optB88-vdW//rev-vdW-DF2 run on RuO4* dissociation to RuO3* + O* on NH/Ru(10-15) with 8.9 NH species/nm², 1.35 nm² surface supercell (remark: the same calculation in rev-vdW-DF2 missed its lab check on clean surfaces' barriers; the layer rearranges into a higher form than its reference, and a lower one may exist; no saddle, as the path falls straight to the products; further bonds break past the saddle) finished: maximum energy along the proposed reaction path, relative to the adsorbed reactant = 0.33 eV, E_max(proposed path) − E(gas-phase reactant) = -4.14 eV